Simulation summary

r2SCAN predicts that an In-on-Mg substitution (In<sub>Mg</sub>) in cubic intermetallic MgYNiCu (space group #216) (substitution level 1/8) has a cell length a of 6.531 Å, an average bond length at the dopant site (8 nearest neighbors) of 2.835 Å and an atomic volume change ΔΩ/Ω<sub>0</sub> of 0.140 %.
r2SCAN predicts that a Co-on-Ni substitution (Co<sub>Ni</sub>) (9-fold site) in monoclinic As<sub>4</sub>Hf<sub>2</sub>Ni<sub>2</sub>Pt<sub>2</sub>Ti (space group #6) (substitution level 1/6) has a cell length a of 6.400 Å, a cell parameter along the b axis of 3.828 Å, a unit-cell edge length c of 7.384 Å, an average bond length at the dopant site (9 nearest neighbors) of 2.559 Å and an atomic volume change ΔΩ/Ω<sub>0</sub> of -0.211 %.
r2SCAN predicts that ZrFe4Al8 (space group C2/m) has a cell length a of 9.924 Å, a cell parameter along the b axis of 8.601 Å and a unit-cell edge length c of 4.952 Å.
r2SCAN gives triclinic C<sub>3</sub>GeSi<sub>12</sub> (space group #1) a cell length a of 3.519 Å, a cell parameter along the b axis of 6.237 Å and a unit-cell edge length c of 12.22 Å.
r2SCAN gives AgTlSnF6 (space group P312) a cell length a of 6.071 Å and a unit-cell edge length c of 5.353 Å.
r²SCAN+rVV10 gives PbSnSSe (space group Pm) a cell length a of 4.424 Å, a cell parameter along the b axis of 4.139 Å and a unit-cell edge length c of 11.63 Å.
r2SCAN predicts that cubic Mo<sub>3</sub>Zn<sub>2</sub>N (molybdenum zinc nitride) (space group #213) has a cell length a of 6.770 Å, a crystallographic density D<sub>x</sub> of 9.259 g cm⁻³, a ⟨d<sub>NN</sub>⟩ of 2.247 Å and a shortest nearest-neighbor distance of 2.116 Å.
r²SCAN+D3(BJ) predicts that an Ir-on-Ga substitution (Ir<sub>Ga</sub>) in β-gallium(II) selenide (space group #194) (substitution level 1/16) has a cell length a of 3.769 Å, a unit-cell edge length c of 15.92 Å, an average bond length at the dopant site (4 nearest neighbors) of 2.380 Å and an atomic volume change ΔΩ/Ω<sub>0</sub> of -0.530 %.